First-principles data

| compound | space group | theory | theoretical bandgap [eV] |
|---|---|---|---|
| Y2S2Se | Immm | EV93 | 2.22 |